rev-vdW-DF2 predicts that atomic C coadsorbed with 3.9 preadsorbed CO per nm² on Ru(0001) (slab cell with a surface area of 1.02 nm²) has a net Bader charge on the adsorbate of -0.61 e, a work function change on adsorption of 0.05 eV and a highest harmonic wavenumber of the adsorbate of 579 cm-1.